Simulation summary

- ordered Hf0.75Ti0.25H2 (#139): PET-OMAD-S (machine-learned potential) bulk modulus 136 GPa
- fcc ScH2: PET-OMat-S (machine-learned potential) bulk modulus 94 GPa; vs expt.: bulk modulus = 114 GPa
- NbVCN (#156): GGA-PBEsol bulk modulus 312 GPa
- face-centered cubic Pt: MACE-MPA-0 (machine-learned potential) bulk modulus 250 GPa; vs expt.: bulk modulus = 280 GPa (polycrystal, annealed, commercial purity)
- RhCuAl2 (#156): r²SCAN bulk modulus 139 GPa
- Ti3Sb (#223): GGA-PBEsol bulk modulus 130 GPa
- matlockite-type PbFBr: GGA-PBEsol bulk modulus 47 GPa
- TaMo2Pt (#131): GGA-PBEsol bulk modulus 272 GPa